- ZnRh2YCa (Imm2), (001) slab, Ca-terminated, with Rh2Zn beneath: DFT-r2SCAN work function 2.19 eV
- CuGePS (R3m), antisite S on the P sublattice, in the growth environment that most promotes this defect: r²SCAN with HSE06 band edges formation energy with Fermi level in mid gap 1.12 eV